We ran r²SCAN on HSE06 geometries on a nitrogen antisite on the aluminum site in AlN (charge -1, spin 1/2, about Cs symmetry, nucleus: Al with 4 N at 1.86 to 1.90 Å, 5.4 Å from the atom with the most spin, mean of 2 alike) (remark: the isotropic part lacks core polarization) and found that its isotropic ²⁷Al HFCC is 2.33 MHz and its ²⁷Al anisotropic hyperfine constant b (A∥ = a + 2b) is 0.22 MHz. When a pair made of a substitutional fluorine impurity at the oxygen site and a missing aluminum atom in α-Al2O3 (charge -1, spin 1/2, about C1 symmetry, nucleus: Al with 6 O at 1.85 to 1.97 Å, 4.01 Å from the atom with the most spin) is calculated with HSE (remark: the isotropic part lacks core polarization), the isotropic ²⁷Al HFCC is 5.03 MHz and the ²⁷Al anisotropic hyperfine constant b (A∥ = a + 2b) is 1.77 MHz.